DFT results

hexagonal La₂O₃, nitrogen–germanium complex (NO–GeLa), q = +2, 4-fold coordinated O site, host O–La bond lengths 2.37–2.45 Å
functional: DFT (r2SCAN)
remark: such values missed their lab check, which had only other elements
initial-state La 3d binding-energy shift from the perfect crystal (one atom 2.9 Å from the defect's centre): 0.28 eV
initial-state La 3d binding-energy shift from the perfect crystal (one atom 3.2 Å from the defect's centre): 0.25 eV
initial-state La 3d binding-energy shift from the perfect crystal (one atom 3.3 Å from the defect's centre): 0.07 eV
initial-state La 3d binding-energy shift from the perfect crystal (one atom 3.4 Å from the defect's centre): 0.11 eV
initial-state La 3d binding-energy shift from the perfect crystal (one atom 3.9 Å from the defect's centre): 0.46 eV
initial-state La 3d binding-energy shift from the perfect crystal (one atom 4.2 Å from the defect's centre): 0.34 eV